Computed values

According to DFT-r2SCAN, BiScO3 [Pnma] has a rms displacement at 298 K (O, a) of 0.091 Å, a rms displacement at 298 K (O, b) of 0.095 Å and a rms displacement at 298 K (O, c) of 0.087 Å.
According to r2SCAN+rVV10 and r2SCAN, AgAlHg$_2$Se$_4$ [I$\bar{4}$2m, #121] has a strongest infrared line of 349 cm-1, a strongest infrared line's intensity of 629 km/mol, a total infrared intensity of 1870 km/mol and a highest polar longitudinal frequency of 361 cm-1.